Simulation summary

Q: What does DFT-HSE06 give for Ti2CSi MAX phase?
A: The formation energy from the elements is -0.93 eV per atom.